DFT results

We ran DFT-PBEsol on cubic CuAg (Fd-3m, No. 227) and found that its ΔEf is 0.13 eV atom⁻¹. We ran DFT-HSE06 on Ba6S5Te (C2/m) and found that its ΔEf is -2.25 eV atom⁻¹. We ran DFT (LDA) on orthorhombic distrontium cuprate (Immm, No. 71) (remark: doubtful: it includes the strain energy of another functional's geometry) and found that its ΔEf is -2.45 eV atom⁻¹. When Ge3Pb3C2 (R3m) is calculated with optB88-vdW (remark: doubtful: it includes the strain energy of another functional's geometry), the ΔEf is 0.59 eV atom⁻¹. When tetragonal ScCuMnGe₂ (I-4m2, No. 119) is calculated with DFT (LDA), the ΔEf is -0.35 eV atom⁻¹. When tetragonal CuNiGaAl (P4mm, No. 99) is calculated with SevenNet-l3i5 (machine-learned potential) (remark: doubtful: it relaxed to a cell whose proportions differ from the given one's by over 8%), the ΔEf is -0.35 eV atom⁻¹. When CuTaSn (P63/mmc) is calculated with DFT-PBEsol, the ΔEf is 0.09 eV atom⁻¹. We ran vdW-DF2 on tetragonal AlB₄N₅ (I-4, No. 82) (remark: doubtful: it includes the strain energy of another functional's geometry) and found that its ΔEf is -1.26 eV atom⁻¹. When Al2TeSeAt2 (P-1) is calculated with DFT (LDA), the ΔEf is -0.64 eV atom⁻¹. We ran rVV10 on Zn2SnSe4 (I-4) and found that its ΔEf is -0.51 eV atom⁻¹. When ReMo2S4SeTe (Cm) is calculated with vdW-DF (remark: doubtful: it includes the strain energy of another functional's geometry), the ΔEf is -0.57 eV atom⁻¹. When orthorhombic AgSnSb₂ (Cmmm, No. 65) is calculated with DFT-HSE06, the ΔEf is 0.14 eV atom⁻¹.